1. an SnS-type monolayer of SnTe, at +4% biaxial strain, relaxed from a polar start: DFT-r2SCAN (remark: not checked against measurements) 2D stress σ along the armchair direction (σ > 0 for tension) 0.91 N/m, 2D stress in the zigzag direction (tensile positive) 1.73 N/m
2. single layer of SnS-type GeS, biaxially strained by -1%, initialized in a polar state and then relaxed: r2SCAN+rVV10 (remark: not checked against measurements) 2D stress σ along the armchair direction (σ > 0 for tension) -0.41 N/m, 2D stress in the zigzag direction (tensile positive) -0.77 N/m